At the rev-vdW-DF2 level, the dissociation of adsorbed HCOOH into adsorbed COOH and H on Ru(10-15) (remark: the saddle is mainly another motion than the bond's breaking) shows a d<sub>TS</sub>(C-H), breaking bond of 1.14 Å, an imaginary frequency of the transition state (magnitude, rigid slab) of 113 cm⁻¹, a net QTAIM charge on the adsorbate in the transition state of -0.38 e and a zero-point energy correction to the forward activation energy of -0.06 eV.